Computed values

compound  space group  theory  remark  K0 [GPa]
TaWMo2C4  Pmm2  PET-OMat-S (machine-learned potential)  -  334
Ir7Zn  Fm-3m, #225  PBEsol  -  348
Ti4RhCu  P4/mmm, #123  PBEsol  -  153
KLiMgTe2  I-4m2, #119  PET-OMAD-S (machine-learned potential)  -  19
MnHfH6  R-3m, #166  PBEsol  -  128
BAl3P3As  Pmm2, #25  r²SCAN  -  97
CsO4I  F-43m, #216  LDA  -  23
ZrS  P4/nmm, #129  PBEsol  -  139
NaLiH6PtO6  P3, #143  rVV10  -  43
NbIrCo2  P4/mmm, #123  HSEsol  -  311
Mn4Fe2AlPb  I4/mmm, #139  HSE06  doubtful  74
Hf2TiC2  R-3m  PET-OMAD-S (machine-learned potential)  -  160
BaSrC2O6  Pm, #6  MACE-MPA-0 (machine-learned potential)  -  51
LaZnSn2  P4/nmm  PBEsol  -  62
Y2NBr3  C2/m, #12  PBEsol  -  18
NbTiRuC  P-6m2, #187  PET-OMAD-S (machine-learned potential)  -  226